Calculated properties

HSE06 gives a nearest-neighbor C_N–O_N pair in hexagonal boron nitride (at the measured lattice, charge +1, spin 1/2, about Cs symmetry, nucleus: O with 3 B at 1.47 to 1.50 Å, part of the defect, 2.54 Å from the atom with the most spin) an isotropic hyperfine interaction with the oxygen-17 nucleus of 0.34 MHz, an A_dip(¹⁷O) (A∥ = A_iso + 2A_dip) of -1.07 MHz, an eQV_zz/h at the ¹⁷O nucleus of 5.10 MHz, an asymmetry of the EFG tensor of 0.21, a Voronoi spin population of the atom of 0.006 electrons and an atomic p spin population ρp (PAW sphere) of 0.005 electrons.

optB88-vdW//rev-vdW-DF2 gives the elementary step Al(C2H5)3F(ads) + ZrF3(ads) → Al(C2H5)2F(ads) + Zr(C2H5)F3(ads) on Al-terminated D0_23 ZrAl3(110) (remark: this method puts whole depositions too far uphill) a reaction energy E_rxn, non-interacting separate adsorbates of -0.80 eV.

r2SCAN gives pentatungsten trisilicide (I4/mcm) (structure type W5Si3, shear plane (110), shear direction [001], other σij = 0) (remark: this method missed its lab check) an ideal shear strength (first maximum of the true stress) of 16.8 GPa and a theoretical shear strength normalised by the shear modulus of 0.147.

LAK on r2SCAN geometries predicts that an O atom (neighbours Zn at 1.99 Å (which has 3 O), Zn at 2.06 Å (4 O), In at 2.12 Å (5 O), In at 2.19 Å (6 O); 2.0 Å from the defect) at an O vacancy (charge 0; the missing O was bonded to 3 In and 1 Zn; nearest metals In at 1.8 Å, In at 2.0 Å, Zn at 2.5 Å, In at 2.7 Å and In at 3.5 Å) in amorphous In-Zn mixed oxide with a molar In-to-Zn ratio of 1:3 (remark: such values missed their lab check; a learned potential made the glass; it may ionize in a larger cell) has a ¹⁷O NMR quadrupolar coupling parameter C_Q of -2.99 MHz and an asymmetry ηQ of the quadrupole coupling tensor of 0.62.

DD-RSH-CAM gives Be on Cd's site in zinc-blende CdTe (F-43m) a r_min(Be–Te), charge state q = 0 of 2.51 Å and an off-center distance of the Be dopant, charge state 0 of 0.06 Å.

PBEsol on HSE06 geometries gives a nearest-neighbor Sc_Ga–N_i pair in wurtzite gallium(III) nitride (P63mc) (charge +1, spin 1, about Cs symmetry, nucleus: N with 1 N at 1.26 Å, 2 Ga at 1.98 Å and 1 Sc at 2.59 Å, part of the defect, 1.26 Å from the atom with the most spin) a ¹⁴N isotropic hyperfine coupling constant of 6.74 MHz, a dipolar hyperfine coupling T of ¹⁴N (A∥ = A_iso + 2T) of 8.40 MHz, a CQ(¹⁴N) of 0.55 MHz and a Voronoi spin population of the atom of 0.668 electrons.

r2SCAN gives interstitial O in Re (P63/mmc) (most stable site, O next to 4 Re) a nearest O–Re separation of 1.93 Å and a separation of the oxygen atom from the closest ideal O-neighboring rhenium lattice site of 1.52 Å.

harmonic transition-state theory on r2SCAN+rVV10//rev-vdW-DF2 gives bond cleavage in SiI2N(CH3)2* to yield N(CH3)2* and SiI2* on the Si-terminated HfSi(210) slab (bulk cell with b < c < a) (remark: the same calculation in rev-vdW-DF2 missed its lab check on barriers; only an estimate, as no saddle converged) a log10 of the rate constant of the forward reaction in s⁻¹ at 200 °C of 8.3, a log10 of the rate constant of the forward reaction in s⁻¹ at 300 °C of 9.0, a log10 of the rate constant of the forward reaction in s⁻¹ at 400 °C of 9.5 and a log10 kb (s⁻¹ per site, unit coverages) at 300 °C of 10.4.

r2SCAN predicts that Sn_W in tungsten monocarbide (P-6m2) (chemical potentials bounded by the elemental phases or spontaneous vacancy formation, competing compounds not considered) (remark: not checked against measurements) has a heat of solution of bulk tin at the W-rich limit of 5.91 eV and a heat of solution of bulk tin at the C-rich limit of 5.45 eV.

rev-vdW-DF2 gives the Al/Ru-terminated RuAl(110) surface with adsorbed Al(N(CH3)2)3F a d_min(Al_ads-Al_surf) of 3.04 Å, a nearest surface Ru distance from adsorbate Al of 3.15 Å, a nearest surface Ru distance from adsorbate N of 2.23 Å, a nearest surface Al distance from adsorbate N of 2.11 Å, a longest intra-adsorbate Al-N bond length of 1.94 Å and a longest intra-adsorbate C-N bond length of 1.49 Å.

harmonic transition-state theory on rev-vdW-DF2 gives the Cl-elimination step SiCl2N(C(CH3)(NCH3))(CH3)(ad) → SiClN(C(CH3)(NCH3))(CH3)(ad) + Cl(ad) on the Co/Si termination of CoSi2(110) (remark: this method missed its lab check on barriers) a log10 of the rate constant of the forward reaction in s⁻¹ at 200 °C of 9.7, a log10 of the rate constant of the forward reaction in s⁻¹ at 300 °C of 10.3, a log10 of the rate constant of the forward reaction in s⁻¹ at 400 °C of 10.7 and a log10 kb (s⁻¹ per site, unit coverages) at 300 °C of 9.9.

r2SCAN+rVV10 predicts that the etch step *TaF2 + *F → TaF3(g) (the Ta is an adatom, and takes F from the terrace) on (110) surface of tantalum carrying 3.3 F per nm² on the terrace (in-plane supercell area: 1.23 nm2) (remark: not checked against measurements) has an activation barrier of 1.06 eV and an energy barrier of the back reaction from an intermediate of 0.22 eV.

rev-vdW-DF2 gives the band of the bend of OH bonded to Si (mixed with the Si-O stretch of OH bonded to Si; motion of the slab's own bonds; the lower in wavenumber of 2 such; one mode per cell) at the reacting site before the step O-SiMe3* + AlMe3 → O-AlMe2* + SiMe4 (earlier: SiMe3(NMe2) binds at O-H and loses NMe2 as HNMe2) on low-cristobalite SiO2(101) (single-silanol coverage: 4.9 nm⁻²) (slab model with a cell area of 1.6 nm²) (remark: not checked against measurements) a per-cell infrared absorption intensity for light polarized normal to the surface of 0.5 km/mol.

r2SCAN+rVV10 gives the reaction Ge-Ge + NH3 → Ge-NH2 + H-Ge of one molecule with one Ge-Ge bond in GeSe glass (reaction at one typical bond 2.64 Å long, with 2 Se and 1 Ge around the attacked germanium and 2 Se and 2 Ge around the outgoing one, whose remaining bonds lie 109°, 111° and 131° from the reacting bond) (remark: not checked against measurements; a learned potential made the glass; includes a lasting rearrangement of the glass) an encounter complex energy relative to the infinitely separated molecule and glass of 0.37 eV.

r2SCAN with semicore states predicts that an In atom (bonded to 5 O at 2.06 to 2.25 Å) in amorphous In-Ga-Zn-O (In:Ga:Zn = 5:1:3) (undefected host, quenched structure no. 6) (remark: such values missed their lab check, which had only other elements; a learned potential made the glass) has a quadrupole coupling constant C_Q of ¹¹⁵In of -138 MHz.

RPBE//r2SCAN+rVV10 predicts that the reaction 1/2 Cl2(g) → Cl(surface) on silicon (111) surface, initially bare with a (2×2) adatom and rest-atom structure, with 1.3 × 10¹⁴ Cl atoms/cm² adsorbed (in-plane supercell area: 1.53 nm2) (remark: r2SCAN+rVV10 missed its lab check on metals) has a mean reaction energy between zero coverage and this coverage of -2.28 eV.

PBEsol ΔSCF on r2SCAN geometries gives an O atom (bonded to 3 Hf at 2.01 to 2.12 Å; 2.4 Å from the defect's centre; 3.2 Å into the monoclinic HfO2(001) from the electrode's outer plane) at interstitial H (0.9 Å outside the electrode's outer plane) in a stack of MIM structure with a monoclinic HfO2(001) dielectric and TiN(111) electrodes (remark: atoms' shifts narrowly missed their lab check; one small model of the interface) a ΔEB(O 1s) relative to the same atom in the defect-free system of -0.02 eV, an initial-state part of the defect-induced O 1s BE shift (same atom, with vs. without the defect) of -0.02 eV and a ΔEB^final(O 1s), screening term only, vs. the same atom without the defect of 0.00 eV.

RPBE gives a single O adatom on Os(0001) (remark: not checked against measurements) an E_ads (vs. isolated atom, negative = bound) of -5.318 eV.

r2SCAN+rVV10 predicts that initially bare 4H-SiC(11-20), after adsorbing 3.7 HBr per nm² (1.07 nm² cell) (remark: from a provisional projection) has a bond-averaged Br-Si ICOHP for added Br atoms with Si coordination number 1 of -6.37 eV and an ICOBI_avg (Br–Si) for added Br with 1 Br–Si bonds of 0.86.

r2SCAN predicts that an O atom (bonded to 1 Ga and 3 Zn; 2.76 Å from the defect) at an O vacancy holding one H (charge -1; as H on metal; the missing O was bonded to 1 In, 1 Ga and 2 Zn; nearest metals Zn at 1.6 Å, Zn at 1.8 Å, Ga at 2.2 Å, In at 2.3 Å and Zn at 2.6 Å) in amorphous In-Ga-Zn oxide (In:Ga:Zn = 1:3:6) (remark: not checked against measurements; a learned potential made the glass; it may ionize in a larger cell; metals trap two of the electrons, and in HSE06 such forms are almost never as stable as charge +1; without the cell's charged background, about 0.2 eV higher per unit of positive charge; with the core hole its sign may differ) has an initial-state oxygen 1s core-electron binding energy minus its mean value in the film without defects of 0.18 eV and an initial-state chemical shift of the O 1s XPS binding energy from the same atom's defect-free value of -0.12 eV.

HSE06 + one-dimensional multiphonon theory gives vanadium (V, which isn't a vacancy) on B's site in cubic BAs (F-43m) (net spin 2 μB at charge 0 and 3 μB at charge -1, in a metastable form at charge -1) (remark: such values missed their lab check badly, and real capture can be far faster) a σn (direct multiphonon, 300 K, q = 0) of 2.2e-14 cm², a σn (direct multiphonon, 150 K, q = 0) of 4.2e-14 cm², a σn (direct multiphonon, 450 K, q = 0) of 1.4e-14 cm², a direct multiphonon electron capture coefficient at 300 K for the defect in charge state 0 of 4.3e-07 cm³/s and an Ea of the electron capture cross section around 300 K, defect initially in charge state 0 of -0.03 eV.

RPBE//rev-vdW-DF2 gives the surface reaction SiH3CH3(ads) → CH3(ads) + SiH3(ads) on Ni/Si-terminated NiSi(111) with preadsorbed Si at a coverage of 2.6 nm⁻² (periodic surface cell of 1.16 square nanometres) (remark: not checked against measurements) a reaction energy E_rxn, non-interacting separate adsorbates of -0.72 eV.

r2SCAN predicts that Cl at the Ru(0001)/N-terminated WC-type TaN(0001) coincidence interface (solute coverage 1 atom per 1.01 nm², 16:13 coincidence cell, 13.9° rotation, TaN strained 2.2% and 2.2%) (remark: not checked against measurements; an idealized interface, with no sites tried inside the TaN; the fracture surfaces are metastable) has a free-surface segregation energy of a solute from a substitutional site in bulk Ru to the TaN fracture surface (negative if bound) of -7.51 eV.

RPBE//rev-vdW-DF2 gives the reaction Ru(acac)2(CO)2* → Ru(CH3C(O)CHC(CH2)O)(acac)(CO)2* + H* on Ru(10-15) precovered with 4.1 CH3 per nm² (1.69 nm² cell, acac: acetylacetonate) (remark: any barrier to entering the layer is left out) a saddle-point energy with respect to the gaseous reactant of 3.00 eV.